First-principles data

| Compound | Space group | Case | Functional | Theoretical E_g [eV] |
|---|---|---|---|---|
| (010) GaAlAs2 surface | Cm, monoclinic | film thickness 4.0 Å | HSE06@PBE | 2.61 |